pristine (001) facet of monoclinic-phase WO₃, ordered monolayer of the thiol C7H8S (R-SH → RS* + H*, R = benzyl, H* on a surface anion) / rev-vdW-DF2 (remark: not checked against measurements; a small difference, which magnifies errors; at one density or more, protons moved, so the layer isn't quite the equation's product) / reaction energy per additional molecule as coverage goes from 1.84 to 3.69 nm⁻² (negative if favourable): -1.5 eV
cubic SrTiO3 (Pm-3m) with Ta on 12.5% of the Ti sites (2.1×10²¹ cm⁻³), periodic array of neutral dopants, at the undoped r2SCAN lattice, no spin-orbit coupling / r2SCAN meta-GGA (remark: the same calculation in HSE06 missed its lab check; forms that distort the whole host were lower) / m*_opt (undoped host, rigid bands, same electron concentration): 0.783 m_0 / unscreened intraband plasma energy ħω_p of the dopant-free host with the Fermi level rigidly shifted to the same electron density: 1.92 eV